DFT results

formula  space group  case  theory  result  observed
In$_{5}$GaAs$_{2}$Sb$_{4}$  Pm  +0.5% uniaxial strain parallel to [010]  r2SCAN  a 7.114 Å; b-axis lattice constant 4.104 Å; cell length c 10.62 Å; density ρ 6.859 g/cm^3; mean nearest-neighbour distance 2.881 Å; smallest first-neighbour distance of antimony 2.964 Å  -
Cr$_{2}$TiTe$_{2}$Se$_{2}$  Cm  -1.5% uniaxial strain parallel to [100]  PBEsol  a 13.41 Å; b-axis lattice constant 3.722 Å; cell length c 6.664 Å; density ρ 6.450 g/cm^3; mean nearest-neighbour distance 2.563 Å; smallest first-neighbour distance of titanium 2.548 Å  -
EuMn$_{4}$B$_{4}$  P4$_{2}$/n  -  PBE+U  a 7.155 Å; cell length c 3.925 Å  -
Sc$_{2}$VAsO$_{8}$  Amm2  -  HSE06  a 6.646 Å; b-axis lattice constant 5.608 Å; cell length c 8.407 Å; density ρ 3.644 g/cm^3; mean nearest-neighbour distance 1.747 Å; smallest first-neighbour distance of oxygen 1.648 Å  -
AgCu$_{2}$Br$_{4}$  P-42m  under an applied pressure of 1 GPa  r2SCAN  a 5.513 Å; cell length c 5.986 Å; density ρ 5.062 g/cm^3; mean nearest-neighbour distance 2.440 Å; mean Br-site bond distance (CN = 3) 2.482 Å  -
Pb$_{3}$ZnSSe$_{3}$  Amm2  under an applied pressure of 1 GPa  HSE06  a 4.212 Å; b-axis lattice constant 11.45 Å; cell length c 9.036 Å; density ρ 7.285 g/cm^3; mean nearest-neighbour distance 2.653 Å; smallest first-neighbour distance of lead 2.743 Å  -
CS2  P42/mnm  -  HSE06+D3  a 5.450 Å; cell length c 6.266 Å; density ρ 1.359 g/cm^3; mean nearest-neighbour distance 1.542 Å; smallest first-neighbour distance of carbon 1.542 Å; distance from C to its farthest first-shell neighbor 1.542 Å  CS2 (Cmce): density 1.554 g/cm³
KLiZn$_{3}$O$_{4}$  Cm  -  HSE06  a 11.59 Å; b-axis lattice constant 3.333 Å; cell length c 8.155 Å; density ρ 4.522 g/cm^3; mean nearest-neighbour distance 2.037 Å; ∠(a, c) of the conventional cell 134.4 deg  -
Hf2Mn3Ir  R-3m  spins parallel  PBEsol  a 4.820 Å; cell length c 12.73 Å; density ρ 13.89 g/cm^3; mean nearest-neighbour distance 2.576 Å  -
Pb$_{2}$SnS$_{3}$  Pmmn  -  r2SCAN  a 4.191 Å; b-axis lattice constant 12.56 Å; cell length c 6.021 Å; density ρ 6.596 g/cm^3; mean nearest-neighbour distance 2.780 Å  -
YRu$_{4}$Si$_{6}$  I-42m  -4.5% uniaxial strain parallel to [110]  r2SCAN  a 6.234 Å; cell length c 8.957 Å; density ρ 6.325 g/cm^3; mean nearest-neighbour distance 2.372 Å; smallest first-neighbour distance of yttrium 2.937 Å; distance from Y to its farthest first-shell neighbor 3.423 Å  -
CaInF$_{6}$  Fm-3m  -  r2SCAN  a 8.643 Å; density ρ 2.767 g/cm^3; mean nearest-neighbour distance 2.096 Å; smallest first-neighbour distance of calcium 2.247 Å; distance from Ca to its farthest first-shell neighbor 2.247 Å  -